Computed values

rev-vdW-DF2//r2SCAN+rVV10 predicts that the reaction [C2H3O2]* + Ta(NMe2)5 → NMe2* + [C2H3O2]Ta(NMe2)4 (Ta(NMe2)5 = pentakis(dimethylamido)tantalum) at a full inhibitor layer of acetic acid (bound by AcOH + OH* → C2H3O2* + H2O; 3.4 per nm²) on amorphous SiO2 film surface with an areal OH density of 4.1/nm² (1.45 nm² supercell) (remark: not checked against measurements; one patch of a glass that a learned potential made; the slab has a lower form) has a reaction energy before product desorption, relative to the separated reactants of -1.45 eV and a reaction energy from the separated reactants to the separated products of -0.79 eV.

LAK on r2SCAN geometries predicts that an O atom (bonded to 2 In and 2 Zn; 3.94 Å from the defect) at interstitial H (charge +1; as a hydroxyl; nearest metals Ga at 2.4 Å, Zn at 2.4 Å, Zn at 2.6 Å, Zn at 2.9 Å and Zn at 3.2 Å) in amorphous InGaZnO4 cooled from the melt at 270 K/ps (remark: such values missed their lab check; a learned potential made the glass) has a ¹⁷O quadrupole coupling constant (C_Q) of 3.03 MHz.

r2SCAN+rVV10 predicts that the etch step (*Si)2(*SiF)GeF + F2(g) → (*Si)(*SiF)GeF2 + *SiF (F2 breaking the Ge-Si back bond; Ge in place of the reacting Si atom) on Si(100)-(2×1):F with one F on each dimer atom (1.18 nm² surface cell) has a d(Ge–F) of the new bond in the product of 1.72 angstrom and a d(Si–F) of the new bond in the product of 1.63 angstrom.

transition-state theory on r2SCAN+rVV10 predicts that the reaction [C5H7O2]* + Hf(MeCp)2Me(OMe) → Me* + [C5H7O2]Hf(MeCp)2(OMe)* (Hf(MeCp)2Me(OMe) = methoxo(methyl)bis(methylcyclopentadienyl)hafnium) at a full inhibitor layer of acetylacetone (enol) (bound by Hacac + OH* → C5H7O2* + H2O; 3.3 per nm²) on amorphous HfO2 with 6.7 OH per nm² (1.19 nm² cell, gas at 10 Pa) (remark: not checked against measurements; a product has no bond to the surface, and might desorb; an unconfirmed saddle; one patch of a glass that a learned potential made; with estimated vibrations) has a log10(k_−1/s⁻¹) for the reverse step at 250 °C of -0.3.

optB88-vdW//rev-vdW-DF2 gives an adlayer of iPr-amd on Co/Si-terminated CoSi2(110) (1.62 nm² cell, iPr-amd: N,N'-diisopropylacetamidinate) (remark: not checked against measurements) a coverage-dependent average formation energy per adsorbate, θ = 0.6 nm⁻², relative to CH4, NH3 and H2 in the gas phase of 4.86 eV, a coverage-dependent average formation energy per adsorbate, θ = 1.2 nm⁻², relative to CH4, NH3 and H2 in the gas phase of 4.88 eV and a coverage-dependent average formation energy per adsorbate, θ = 1.9 nm⁻², relative to CH4, NH3 and H2 in the gas phase of 5.33 eV.

detailed balance with unit sticking on r2SCAN+rVV10//rev-vdW-DF2 gives Ru(CH2CHCHCH2)(PhEt) adsorbed on Ru(10-11) (PhEt: ethylbenzene) (remark: the same calculation in rev-vdW-DF2 missed its lab check on binding energies) a log10 k_des (s⁻¹) at 200 °C of -43.1, a log10 k_des (s⁻¹) at 300 °C of -32.3 and a log10 k_des (s⁻¹) at 400 °C of -24.8.

harmonic transition-state theory on rev-vdW-DF2 predicts that the reaction Mo(cyclo[C(CHCH3)CHCHCHCHCH])(PhEt)* → Mo(PhEt)* + cyclo[C(CHCH3)CHCHCHCHCH]* on Mo(321) (PhEt: ethylbenzene) (remark: this method missed its lab check on barriers; close to its periodic image, so may depend on the cell's size; only an estimate, as no saddle converged) has a 200 °C forward rate constant, log10(k/s⁻¹) of -6.1, a 300 °C forward rate constant, log10(k/s⁻¹) of -2.7 and a 400 °C forward rate constant, log10(k/s⁻¹) of -0.2.

LAK on r2SCAN geometries predicts that SiGe (F-43m) with Bi on 6.25% of the Ge sites (1.5×10²¹ cm⁻³) (ordered alloy, periodic array of neutral dopants, at the undoped r2SCAN lattice, no spin-orbit coupling) (remark: the same calculation in HSE06 missed its lab check; the sampled k-points may miss some valleys) has a m*e,opt of the undoped host at matched carrier density with jellium compensation of 0.406 m_0 and an unscreened Drude plasma energy with the dopants replaced by jellium at the same free-electron density of 2.23 eV.